Q: What does r2SCAN meta-GGA give for TiPd₆Cu (P4/mmm, No. 123) (remark: metallic, and in good metals electrons carry most of the heat)?
A: The B/G ratio is 2.96, the longitudinal sound velocity is 5.01 km/s, the sound velocity v_T (shear mode) is 2.42 km/s, the v_m is 2.72 km/s, the T_D is 332 K and the lower limit of lattice thermal conductivity is 0.92 W/(m K).

Task: estimate the r2SCAN meta-GGA result for Rb₃(B₁₂H₁₂)I (R3̄m, No. 166).
Answer: ΔE_hull 2 meV atom⁻¹, cohesive energy 4.29 eV atom⁻¹, density 2.43 g/cm³ and formation energy E_f calculated with spin–orbit coupling (SOC) -0.507 eV atom⁻¹